Calculated properties

LDA run on Ba8Ca (I4/mmm) finished: density of states within about 0.2 eV of the Fermi energy = 1.641 states/eV per atom